Calculated properties

DFT-PBE run on AuCu3Sn4 (C2/m, no. 12), (001) in-plane biaxial strain of -2.25% finished: mean density of states in a window of roughly ±0.2 eV centred on EF = 0.307 states/eV per atom, energy relative to the unstrained structure = 8.985 meV/atom, mean biaxial stress (tension positive) = -3.177 GPa
DFT-PBE run on PdIn4 (Ccce, no. 68) finished: calculated band-gap energy = 0.00 eV
SevenNet-0 (machine-learned potential) run on Ba2PbTiO6 (P4mm, no. 99) finished: elastic stiffness constant C44 = 62.21 GPa
DFT-PBE run on SnGeTe2 (Cm, no. 8), (001) in-plane biaxial strain of +2.25% finished: calculated direct gap Eg,dir = 0.493 eV
MACE-MPA-0 (machine-learned potential) run on V8CN (P4/mmm, no. 123), pressurized to 9 GPa finished: mean atomic volume = 11.9 Å³/atom
GFN1-xTB (tight binding) run on InB5N6 (Amm2, no. 38) (remark: doubtful: it relaxed to a cell whose proportions differ from the given one's by over 8%) finished: orientationally averaged effective hole mass (harmonic average) = 1.756 m_0
PET-MAD-S 1.6 (machine-learned potential) run on Ti2CuAl (Pmmm, no. 47) finished: mean atomic volume = 14.9 Å³/atom
DFT-PBEsol run on HfTi2Mo3N6 (P3m1, no. 156), (0001) in-plane biaxial strain of -1.6% finished: mean density of states in a window of roughly ±0.4 eV centred on EF = 0.375 states/eV per atom, energy relative to the unstrained structure = 10.25 meV/atom, mean biaxial stress (tension positive) = -10.36 GPa
MACE-MPA-0 (machine-learned potential) run on FeCoMn2 (F-43m, no. 216) finished: mean atomic volume = 11.1 Å³/atom
DFT-PBEsol run on TiNbO4 (Cmmm), -3% biaxial strain in the (100) plane, other dimensions held finished: calculated band-gap energy = 0.00 eV
r²SCAN+rVV10 run on Nb2WMoSe8 (Imm2, no. 44) finished: E_form = -0.82 eV atom⁻¹
PBE+D3(BJ) run on HfSSe (P2/m), +3% biaxial strain in the (100) plane finished: mean atomic volume = 24.0 Å³/atom
PBE+D3(BJ) run on K4AgAuBi2 (C2/m, no. 12), (100) in-plane biaxial strain of +1% finished: calculated band-gap energy = 1.09 eV
DFT-PBEsol run on HFeSe2 (Pnnm), +4.5% biaxial strain in the (100) plane, other dimensions held finished: calculated band-gap energy = 0.00 eV
RPBE run on Cu2InGaO4 (P2/m, no. 10) finished: mean atomic volume = 13.2 Å³/atom
DFT-PBEsol run on Al4P2AsSb (Pmm2, no. 25) finished: polycrystalline longitudinal sound velocity = 6.149 km s⁻¹, transverse wave speed cT in a polycrystalline solid = 3.433 km s⁻¹, elastic-constant Debye temperature TD = 399.8 K
DFT-PBE run on CsSbO2 (C2/c, no. 15) finished: electron band mass = 0.95 m_0
MS2 run on WMo3SeTe7 (Pm, no. 6) (remark: doubtful: it includes the strain energy of another functional's geometry) finished: E_form = -0.29 eV atom⁻¹
DFT-PBE run on RuCoNiSi6 (Imm2, no. 44), pressurized to 8 GPa finished: mean atomic volume = 13.2 Å³/atom
DFT-PBEsol run on BaCo2CN (Fmmm, no. 69), (001) in-plane biaxial strain of -1.5% finished: mean density of states in a window of roughly ±0.2 eV centred on EF = 0.540 states/eV per atom, energy relative to the unstrained structure = 11.07 meV/atom, mean biaxial stress (tension positive) = -7.269 GPa
rSCAN run on Zn4Ga7Al (Amm2, no. 38) finished: mean density of states in a window of roughly ±0.4 eV centred on EF = 0.300 states/eV per atom
rev-vdW-DF2 run on WRe3Te8 (Imm2, no. 44) finished: mean atomic volume = 25.6 Å³/atom
SevenNet-l3i5 (machine-learned potential) run on ScZnInO4 (R3m, no. 160) finished: bulk elastic modulus = 140 GPa
DFT-PBEsol run on GaInO3 (R32, no. 155), uniaxial strain ε = -0.75% along [0001] finished: electron band mass = 0.18 m_0